DFT-r2SCAN gives RbBaHgBi (F-43m) a calculated smallest direct gap of 1.278 eV.

SevenNet-l3i5 (machine-learned potential) gives CdMgO2 (P4/mmm) (remark: without LO-TO splitting) a top optical phonon of 470 cm⁻¹.

vdW-DF3-opt2 gives TiHfSb (I4mm) an energy of formation of -0.40 eV per atom.

DFT-r2SCAN gives Al2NP (Cm) (-3% uniaxial strain along [100]) a lattice constant a of 11.08 Å, a lattice constant b of 3.463 Å, a lattice constant c of 6.109 Å, a density of 2.849 g/cm³, a mean distance to the nearest neighbour of 2.008 Å and a shortest distance from P to its first shell of neighbours of 2.284 Å.

DFT-r2SCAN gives Pd2AuZn3 (P4/mmm) (external pressure of 2.5 GPa) a density of states within about 0.2 eV of the Fermi level of 0.281 states/eV per atom.

DFT-PBEsol predicts that Lu2O2Te (P-3m1) (-0.5% biaxial strain in the (10-10) plane) has a calculated band gap of 0.21 eV.

DFT-HSE06 predicts that Zn2Sn2SSe2Te (Pmm2) has a volume of 23.6 Å³ per atom.

DFT-HSE06 predicts that D03 Ta3W has a lowest optical phonon at the zone centre (negative if imaginary) of 145.8 cm⁻¹.